First-principles data

crystal; space group; theory; remark; result
FrNaSO4; P21/m; HSE06; -; computed band gap 6.36 eV
Ta₂CrO₅N; #1; r²SCAN+U; -; "electron mass (at 9° from [1−10]) 0.89 m_e; electron mass (at 10° from the normal to the ab plane) 1.2 m_e; electron mass (at 4° from [110]) 2.9 m_e"
TiMnTlTe₃; #11; r²SCAN+rVV10; -; distance to the next valence band of its spin 0.00 eV
MgCaSr₂; #99; r²SCAN; metallic, and in good metals electrons carry most of the heat; "bulk over shear modulus 1.77; longitudinal sound speed 3.59 km/s; transverse sound speed 2.04 km/s; mean sound speed 2.26 km/s; Debye temperature 191 K; minimum lattice thermal conductivity 0.34 W/(m K)"
CuHf₅Sb₃; #193; r²SCAN; -; "states at the Fermi level per eV per atom of its element (Hf 5d) 0.60; states at the Fermi level per eV per atom of its element (Cu 3d) 0.12; states at the Fermi level per eV per atom of its element (Sb 5s) 0.010; states at the Fermi level per eV per atom of its element (Sb 5p) 0.067"
Ni2MnSbO6; P1; r²SCAN+U; -; mean spins with what they induce (Mn) 4 μB
C20H24F6N6O2Si; P-1; r²SCAN+rVV10; -; "electron mass (at 3° from [110]) 2.2 m_e; electron mass (at 12° from [1−10]) 5.4 m_e; electron mass (at 2° from the normal to the ab plane) 38 m_e"
SiAsH; #6; HSE06; -; "computed least direct gap 2.50 eV; computed band gap with spin-orbit coupling 2.20 eV"